DFT results

Zr2Ru3NiSi2Ge [Amm2] | HSE | density of states within about 0.4 eV of the Fermi energy 0.420 states/eV per atom
TiS [P6_3/mmc] | HSE | density of states within about 0.4 eV of the Fermi energy 0.421 states/eV per atom
SnTiPtSe6 [P312] | rev-vdW-DF2 | density of states within about 0.4 eV of the Fermi energy 0.413 states/eV per atom | ω_max(Γ) of the simulation cell 220.7 cm⁻¹
UWN4 [P4/mmm] | SCAN | density of states within about 0.4 eV of the Fermi energy 0.324 states/eV per atom
Ba3ScNb2O9 [P-3m1] | GGA-PBEsol | density of states within about 0.4 eV of the Fermi energy 0.202 states/eV per atom
TiPd2 [I4/mmm], tin-on-palladium substitution (SnPd), 1 in every 18 substituted | r²SCAN | density of states within about 0.4 eV of the Fermi energy 0.510 states/eV per atom
RuSn2 [I4/mcm], silver-on-ruthenium substitution (AgRu), 1 in every 8 substituted | LDA | density of states within about 0.4 eV of the Fermi energy 0.544 states/eV per atom
Sc6Sb2As3Te [C2/m], neutral antimony vacancy (VSb), 36-atom supercell | GGA-PBEsol | density of states within about 0.4 eV of the Fermi energy 0.389 states/eV per atom